First-principles data

crystal  space group  method  number of electrons per f.u. not assigned to any atom
Y₁₀Al₃Sb₃  P6̄2m, No. 189  r2SCAN  0.28
Cs4PtH6  Im-3m  r²SCAN+rVV10  0.34